First-principles data

At the DFT-PBEsol level, intermetallic Pt<sub>2</sub>AgCu<sub>5</sub> in I4/mmm shows a heat of formation of -0.06 eV atom⁻¹.

At the PET-OMAD-S (machine-learned potential) level, Ta2Nb4MoW5 in I4/mmm shows an ω<sub>max</sub>(Γ) of the simulation cell of 236.7 cm^-1 and a formation energy referenced to the P4/mmm phases of TaNb<sub>2</sub>Mo<sub>3</sub> and TaNb<sub>2</sub>W<sub>3</sub> of 0.412 meV/atom.

According to PET-OMat-S (machine-learned potential), wurtzite indium(III) antimonide (shear strain of +3.6% between the [1-100] and [0001] directions) has a lowest Γ-point phonon frequency excluding acoustic modes (imaginary reported as negative) of 30.56 cm^-1.

According to HISS+SOC, In<sub>3</sub>AlP<sub>2</sub>Sb<sub>2</sub> in Pmm2 has a mean atomic volume of 28.1 Å3/atom.

At the DFT-r2SCAN level, intermetallic NbPt in Amm2 (remark: without LO-TO splitting) shows a highest Γ-point phonon frequency of 212 cm^-1.

According to DFT-r2SCAN, the magnesium zinc oxide Mg<sub>2</sub>Zn<sub>3</sub>O<sub>5</sub> in I-4m2 (-3% (001) biaxial strain) has a lattice thermal conductivity at 300 K, averaged over x, y and z of 29.90 W/(m·K), an in-plane (⊥ c) lattice thermal conductivity at 300 K of 35.23 W/(m·K) and a Tr(κ<sub>L</sub>)/3 at 300 K with zero isotopic mass variance of 32.20 W/(m·K).

According to WC, Mg7ZnGe4 in P-43m (remark: doubtful: the cell and its end members may not have kept one structure) has a formation energy referenced to the Fm-3m phases of Mg<sub>2</sub>Ge and Zn<sub>2</sub>Ge of 9.136 meV/atom.

According to DFT-PBEsol, MgSnO3 in Amm2 has an ω<sub>max</sub>(Γ) of the simulation cell of 738.6 cm^-1.

At the DFT-HSE06 level, CTi2 in P-3m1 (remark: without LO-TO splitting) shows a highest Γ-point phonon frequency of 641 cm^-1.

According to PET-OMat-S (machine-learned potential), Ta3Ni in P4/mmm has an arithmetic mean of the Voigt and Reuss shear moduli of 43.85 GPa, a polycrystalline Young's modulus (Hill) of 122.3 GPa, a single-crystal elastic constant C11 of 237.4 GPa, a single-crystal elastic constant C12 of 206.5 GPa, a single-crystal elastic constant C13 of 144.9 GPa and a single-crystal elastic constant C33 of 271.1 GPa.

According to DFT (LDA), the vanadium germanide V<sub>5</sub>Ge in Cmmm (remark: doubtful: it includes the strain energy of another functional's geometry) has a heat of formation of -0.17 eV atom⁻¹.

According to vdW-DF3-opt2, intermetallic MgLaAg<sub>2</sub>Al in I-4m2 has a mean atomic volume of 22.4 Å3/atom.

At the DFT (LDA) level, Mg<sub>2</sub>SeTe in R-3m (pressurized to 4 GPa) shows a mean atomic volume of 21.0 Å3/atom.

According to HISS+SOC, the cesium actinium telluride CsAcTe<sub>2</sub> in R-3m has a calculated electronic band gap of 2.42 eV.

At the PET-MAD-S 1.6 (machine-learned potential) level, intermetallic BaMg<sub>2</sub>AgGa in I4mm shows an arithmetic mean of the Voigt and Reuss shear moduli of 16.95 GPa, a polycrystalline Young's modulus (Hill) of 44.70 GPa, a single-crystal elastic constant C11 of 61.03 GPa, a single-crystal elastic constant C12 of 26.52 GPa, a single-crystal elastic constant C13 of 35.82 GPa and a single-crystal elastic constant C33 of 51.84 GPa.

At the mTASK level, the magnesium manganese mercury selenide Mg<sub>3</sub>Mn<sub>2</sub>HgSe<sub>6</sub> in P3m1 (lattice parameters set to Mg<sub>3</sub>Mn<sub>2</sub>HgS<sub>6</sub> values) shows a maximum spin magnetic moment on a single atom of 4.591 Bohr magnetons.